DFT results

- monoclinic ZrO2, H_i–Ca_Zr center, charge 0, spin 1/2, about C1 symmetry, nucleus: Ca with 1 H at 2.21 Å and 7 O at 2.22 to 2.50 Å, part of the defect, 2.5 Å from the atom with the most spin: DD-PBE0 on HSE06 geometries (remark: this charge is never the stable one) ⁴³Ca quadrupolar coupling constant C_Q -1.53 MHz, N↑ − N↓ in the atom's Voronoi cell 0.006 electrons